ordered RhAsTe0.5Se0.5 (space group #4) was studied in PET-OMAD-S (machine-learned potential), where its polycrystalline shear wave velocity equals 2.877 km s⁻¹ and its ΘD (elastic) equals 360.7 K. Within SevenNet-l3i5+D3(BJ) (machine-learned potential), RbLiSnBr5Cl (space group #1) is found to have a polycrystalline shear wave velocity of 1.176 km s⁻¹ and a ΘD (elastic) of 122.2 K.